First-principles data

r2SCAN+rVV10 run on Li2BaSiSe4 (space group I-42m) finished: volumetric mass density = 4.14 g/cm3, E_compound − E_competing phases = -17 meV per atom, E_coh = 4.06 eV/atom [experiment: density = 4.16 g/cm³ (tetragonal, calculated from X-ray cell)]
PBEsol, for one domain at 0 K run on Na2SO4·H2O (space group Pmn21) finished: absolute value of the piezoelectric charge constant d33 along the c axis = 9.4 pC/N
r²SCAN run on Li3VO4 (space group P-43m) finished: dh = 0.0 pC/N, maximum shear piezoelectric coefficient = 6.7 pC/N, k²_max (thickness-shear mode) = 3.9 %
r²SCAN run on tetragonal TlRuLu₂ (space group P4/mmm, no. 123) finished: volumetric mass density = 12.43 g/cm3, E_compound − E_competing phases = -53 meV per atom, E_coh = 4.77 eV/atom, density of states at the Fermi level = 0.37 per eV per atom
Boltzmann equation in PET-MAD, on a structure that the potential relaxed and DFT didn't run on orthorhombic SrIBr (space group Pnma, no. 62), temperature: 300 finished: mean lattice thermal conductivity κL at room temperature (BTE, machine learning potential) = 0.82 W/m·K, κph at room temperature along the most thermally conductive direction, from the BTE using a machine learning potential (MLP) = 0.83 W/m·K, lattice thermal conductivity along the least conductive direction at room temperature (BTE, machine-learned potential) = 0.80 W/m·K, κL,max/κL,min at room temperature (MLIP, BTE) = 1.03, orientation-averaged phonon thermal conductivity at room temperature excluding phonon-isotope scattering (BTE with MLIP force constants) = 0.82 W/m·K, MLIP-predicted mean relative line width of the phonon modes at room temperature from the Peierls-Boltzmann equation = 4.0 %
r²SCAN run on monoclinic GeHPO₃ (space group Pc, no. 7) finished: magnetic moment = 0.00 μB/atom
the Bethe-Salpeter equation (on r2SCAN's bands) run on tetragonal TaNa₂KS₄ (space group P-42₁c, no. 114) finished: S1 exciton binding energy (BSE) = 0.912 eV, energy separation from S1 to the first bright excitonic state = 255 meV, energy of the first non-dark singlet exciton relative to the lowest singlet = 158 meV, total oscillator strength of the first bright excitonic transition = 0.66 per nm³, f_osc (first bright exciton, optimal polarization) = 2.0 per nm³, singlet–triplet exchange splitting of the lowest exciton = 140.1 meV
r²SCAN run on tetragonal Be₂Li₄P₂S (space group I4/mmm, no. 139) finished: atomic volume = 13.9 Å^3/atom